Compound, Case, Theory, Remark, Fermi-contact hyperfine coupling a for silicon-29 [MHz], Anisotropic part b of the silicon-29 hyperfine interaction (where A∥ = a + 2b) [MHz]
4H-silicon carbide, "point defect Rhᵢ, 4H polytype, charge +1, spin 1, about C3v symmetry, nucleus: Si with 4 C at 1.79 to 2.04 Å and 1 Rh at 2.17 Å, 2.17 Å from the atom with the most spin, mean of 3 alike", r²SCAN on HSE06 geometries, the ground state is unsure; the isotropic part lacks core polarization, -4.32, 2.35